Computed values

HSE06@PBE predicts that NbTaLi2O6 in P4/m, #83 (at p = 8 GPa) has a theoretical smallest valence-to-conduction band gap at the same k-point of 4.157 eV.
PBE+D3(BJ) gives Al4Se3S in P3m1, #156 (+0.8% isotropic strain within the (0001) plane) an ε_⊥ (normal to the (0001) plane) of -0.437 %.
SevenNet-l3i5 (machine-learned potential) predicts that CoRuSi2 in P4/mmm, #123 (-1.5% isotropic strain within the (001) plane) has an energy difference ΔE with respect to the unstrained lattice of 1.462 meV atom⁻¹ and a ⟨σ_∥⟩ (tension positive) of -1.230 GPa.
r²SCAN gives hexagonal ReB2 in P6_3/mmc, #194 (at p = 1.5 GPa) a volume change of -0.422 %.
GGA-PBE gives rock-salt LaAs (under uniaxial strain of +1% in the [111] direction) (remark: doubtful) a mean density of states in a window of roughly ±0.2 eV centred on E_F of 0.089 states/eV per atom.
GGA-PBE predicts that Cd2SeTe in P3m1, #156 has a B_0 of 39 GPa.
GGA-PBEsol predicts that InAu4Si in C2, #5 has a volume per atom of 18.2 A^3/atom.
MACE-MPA-0 (machine-learned potential) predicts that Al2NiRu in P4/mmm, #123 (+1.6% isotropic strain within the (001) plane) (remark: without LO-TO splitting) has a top zone-centre optical mode of 373 1/cm.
DFT-LDA predicts that Zr2Se3Te in Cm, #8 (-0.5% isotropic strain within the (100) plane) has a volume per atom of 25.0 A^3/atom.
GGA-PBEsol predicts that In3As2Sb in P3m1, #156 has a C44 of 20.82 GPa, a Poisson's ratio from the Hill-averaged bulk and shear moduli of 0.299, a Vickers hardness predicted by an empirical model of 3.518 GPa, a longitudinal wave velocity of the polycrystalline aggregate of 3.800 km/s, a transverse sound velocity v_t of the polycrystalline aggregate of 2.036 km/s and an elastic-constant Debye temperature T_D of 217.1 K.
WC predicts that MgGe2SnTe5 in P3m1, #156 has a mean density of states in a window of roughly ±0.2 eV centred on E_F of 0.621 states/eV per atom.
GGA-PBEsol gives TaNb2Co3 in P4/mmm (spins alternating (110) planes) a crystallographic density D_x of 10.75 g/cm3 and a mean nearest-neighbor separation of 2.618 angstrom.
GGA-PBEsol predicts that LiNaSe2 in P3m1, #156 (at the lattice parameters of NaLiS2) has a mean nearest-neighbor separation of 2.575 angstrom and a mean radius of the first coordination shell around the selenium site of 2.433 angstrom.
DFT-LDA predicts that PdPtSbSn in P3m1 has a mean density of states in a window of roughly ±0.2 eV centred on E_F of 0.431 states/eV per atom and a mean magnitude of the group velocity on the Fermi surface of 7.195 10⁵ m/s.
GGA-PBEsol predicts that TiWO4 in I-4m2, #119 (at p = 5 GPa) (remark: doubtful: the cell may not be fully relaxed) has a volume per atom of 10.5 A^3/atom.
r²SCAN predicts that Mo7NbN8 in P3m1, #156 has a mean density of states in a window of roughly ±0.4 eV centred on E_F of 0.421 states/eV per atom.
LAK predicts that Y2GaSc2N5 in I4/mmm, #139 (under uniaxial strain of +0.5% in the [100] direction) has an energy difference ΔE with respect to the unstrained lattice of 0.291 meV atom⁻¹ and a longitudinal stress in uniaxial tension (+) or compression (−) of 1.463 GPa.
PBE+D3(BJ) gives B2NP in P-6m2, #187 an electron effective mass m* of 0.11 m_e.
GGA-PBEsol gives MnTe2 in Pa-3, #205 (at the lattice parameters of RuTe2) a magnetic moment per atom of 0.87 μ_B/atom.
GGA-PBE gives Ti3N2O3 in Cmc2_1, #36 (+1.6% isotropic strain within the (001) plane) an energy difference ΔE with respect to the unstrained lattice of 6.681 meV atom⁻¹ and a ⟨σ_∥⟩ (tension positive) of 5.723 GPa.
PET-MAD-S 1.6 (machine-learned potential) predicts that HfZnCu2Se4 in I-42m, #121 has a softest optical mode frequency at q = 0 (negative if unstable) of 46.43 1/cm.
r²SCAN gives HgPbSSe in P4/mmm, #123 a formation enthalpy of -0.36 eV/atom.
r²SCAN predicts that BaSrHfSnO6 in Pmmm (-1.6% uniaxial strain along [010]) has a longest O bond length in the first coordination shell of 2.073 angstrom and an average transverse strain of 0.412 %.
PET-OMat-S (machine-learned potential) predicts that Mn2Fe3Pd7 in Fmmm (remark: not the ground state) has a volume per atom of 14.6 A^3/atom.